Calculated properties

We ran DFT (r2SCAN) on ZnO (space group Immm) and found that its magnetic moment is 0.0 Bohr magnetons per atom. In experiments on ZnO (P63mc), the saturation moment per atom is 0.0045 μB (298 K, defect-induced, 480 nm sputtered oxygen-tuned film; thicker films diamagnetic, SQUID magnetometry).